Y3IrAg2In3 [P-62m] / r²SCAN / average volume per atom: 23 A^3/atom
Pd7Ga [Fm-3m] / r²SCAN / perceptual lightness L*: 85 / color coordinate a*: 0.00 / color parameter b*: 6 / C*ab: 6
Ca₃Mg₇Sn₄ [No. 12] / r²SCAN / imaginary part of the interband dielectric function at 3 eV: 17 / imaginary part of the interband dielectric function at 5 eV: 4.3
Cs2RbCeCl6 [Fm-3m] / r2SCAN+U / minimum cerium–chlorine bond distance d_min: 2.74 Å / minimum rubidium–chlorine bond distance d_min: 3.09 Å / minimum cesium–chlorine bond distance d_min: 4.13 Å
RaMoO₃ [No. 123] / r2SCAN+U / ΔEf: -2.5 eV atom⁻¹
Ta3Nb4In [P4/mmm] / r²SCAN / avg. Bader charge (Ta): -0.09 e / avg. Bader charge (Nb): 0.22 e / avg. Bader charge (In): -0.59 e
Rb2ZrBr8 [C2/m] / r2SCAN+rVV10 / in-plane conduction-band effective mass: 0.97 m_e / DOS effective mass md* of the conduction band: 9.3 m_e / conduction-band effective DOS at 300 K: 7.2e+20 per cm³ / CB1–CB2 separation: 0.78 eV / mh*: 2.0 m_e / hole mass mh along the layers: 8.0 m_e
Ba₅V₅O₁₄ [No. 5] / r2SCAN+U / minimum vanadium–oxygen bond distance d_min: 1.71 Å / minimum barium–oxygen bond distance d_min: 2.66 Å
Bi₄CdS₇ [No. 8] / r2SCAN+rVV10 / electric field gradient Vzz at Cd: -11.7 ×10²¹ V/m² / quadrupole asymmetry parameter for cadmium: 0.03
GaPSe4 [C2221] / r2SCAN+SOC / band gap Eg including spin-orbit coupling (r2SCAN): 1.33 eV
In2Ga [I4/mcm] / r²SCAN (remark: metallic, and in good metals electrons carry most of the heat) / B/G: 9.92 / longitudinal elastic wave velocity (vl): 2.73 km s⁻¹ / transverse sound velocity: 0.81 km s⁻¹ / mean acoustic wave velocity: 0.93 km s⁻¹ / Debye characteristic temperature: 96 K / κL,min: 0.29 W m⁻¹ K⁻¹
IrP₂ [No. 14] / r²SCAN / ΔE(VB1–VB2): 0.00 eV